Computed values

1. potassium thioantimonate (I4̄3m, No. 217), (001) slab, 11.5 Å slab: GGA-PBEsol surface energy 0.25 J/m2
2. CuTe₂Br (P2₁/c, No. 14), (010) slab, 9.6 Å slab: GGA-PBE surface energy 0.25 J/m2
3. In₅P₂As₃ (R3m, No. 160), (112̄0) slab, 6.5 Å slab: GGA-PBE surface energy 0.52 J/m2
4. AlB₃N₃P (Cm, No. 8), (010) slab, 5.6 Å slab: vdW-DF-C09 (remark: doubtful: it includes the strain energy of another functional's geometry) surface energy 1.43 J/m2
5. rock-salt tin selenide (Fm3̄m, No. 225), (001) slab, 9.0 Å slab: GGA-PBE (remark: doubtful: it includes the strain energy of another functional's geometry) surface energy 0.28 J/m2
6. C40 niobium disilicide, (0001) slab, 4.4 Å slab: GGA-PBEsol surface energy 2.40 J/m2
7. BiCuSeO (P4/nmm, No. 129), (100) slab, 7.8 Å slab: TPSS (remark: doubtful: it includes the strain energy of another functional's geometry) surface energy 0.46 J/m2
8. intermetallic W₄Mo (C2/m, No. 12), (100) slab, 12.9 Å slab: EAM (force field) surface energy 3.10 J/m2
9. hafnium zirconium nitride Hf₃ZrN₄ (C2/m, No. 12), (010) slab, 6.4 Å slab: r²SCAN surface energy 2.96 J/m2
10. GeSi3O8 (Cmmm), (010) surface, 9.1 Å film: rigid-ion Morse (force field) surface energy 1.95 J/m2
11. monoclinic LaTaO4 (P21/c), (001) surface, 7.6 Å film: revPBE (remark: doubtful: it includes the strain energy of another functional's geometry) surface energy 0.60 J/m2
12. bismuth antimonide (P2₁/m, No. 11), (010) slab, 13.4 Å slab: PET-OMat-S (machine-learned potential) surface energy 0.39 J/m2
13. Ta₃CN₂ (Ama2, No. 40), (010) slab, 13.6 Å slab: PET-OMat-S (machine-learned potential) surface energy 3.00 J/m2
14. FeB-type titanium monosilicide (Pnma, No. 62), (001) slab, 7.4 Å slab: LDA surface energy 2.86 J/m2
15. Nb (Im-3m), (110) surface, 14.0 Å film: GGA-PBE surface energy 2.07 J/m2; vs measured: Nb (Im-3m): mean surface energy 2.1 J/m² (high temperature, printed temperature unit doubtful)
16. Ga2AlAs3 (P3m1), (11-20) surface, 10.2 Å film: r²SCAN (remark: doubtful: it includes the strain energy of another functional's geometry) surface energy 0.76 J/m2
17. titanium platinum silicide TiPtSi (Pnma, No. 62), (010) slab, 5.7 Å slab: r²SCAN (remark: doubtful: it includes the strain energy of another functional's geometry) surface energy 2.40 J/m2
18. half-Heusler ScAuSn, (110) slab, 11.5 Å slab: r²SCAN surface energy 1.44 J/m2
19. AlB2P3 (P3m1), (11-20) surface, 3.4 Å film: r²SCAN (remark: doubtful: it includes the strain energy of another functional's geometry) surface energy 0.71 J/m2
20. intermetallic HfZr (P6̄m2, No. 187), (112̄0) slab, 7.9 Å slab: WC (remark: doubtful: it includes the strain energy of another functional's geometry) surface energy 1.90 J/m2
21. hafnium vanadium silicide HfVSi₄ (Amm2, No. 38), (010) slab, 7.1 Å slab: GGA-PBE surface energy 1.61 J/m2
22. intermetallic W₃Ag (Pm3̄m, No. 221), (111) slab, 4.6 Å slab: BLYP (remark: doubtful: it includes the strain energy of another functional's geometry) surface energy 1.70 J/m2
23. 9R lithium, (112̄0) slab, 6.1 Å slab: MEAM (force field) surface energy 0.40 J/m2
24. tungsten chromium silicide WCrSi₄ (C2/m, No. 12), (010) slab, 9.4 Å slab: GGA-PBE (remark: doubtful: it includes the strain energy of another functional's geometry) surface energy 2.66 J/m2
25. GaAlBAs₃ (P3m1, No. 156), (112̄0) slab, 5.8 Å slab: revPBE (remark: doubtful: it includes the strain energy of another functional's geometry) surface energy 0.34 J/m2
26. sodium copper chloride NaCuCl₂ (P3m1, No. 156), (112̄0) slab, 8.1 Å slab: GGA-PBE surface energy 0.00 J/m2
27. strontium hafnium titanium oxide Sr₂HfTiO₆ (I4/m, No. 87), (100) slab, 5.5 Å slab: PBEsol+U (remark: doubtful: it includes the strain energy of another functional's geometry) surface energy 1.25 J/m2
28. Pb₂SSe (P4/nmm, No. 129), (100) slab, 8.5 Å slab: GGA-PBEsol surface energy 0.33 J/m2
29. cesium tellurium chloride (Fm3̄m, No. 225), (111) slab, 17.4 Å slab: GGA-PBE (remark: doubtful: it includes the strain energy of another functional's geometry) surface energy 0.01 J/m2
30. hafnium oxysulfide (P2₁3, No. 198), (001) slab, 8.4 Å slab: LDA (remark: doubtful: it includes the strain energy of another functional's geometry) surface energy 1.89 J/m2
31. aluminum indium nitride Al₅InN₆ (P31m, No. 157), (101̄0) slab, 9.6 Å slab: LDA (remark: doubtful: it includes the strain energy of another functional's geometry) surface energy 2.33 J/m2
32. rock-salt indium nitride, (001) slab, 18.6 Å slab: SevenNet-l3i5 (machine-learned potential) surface energy 0.62 J/m2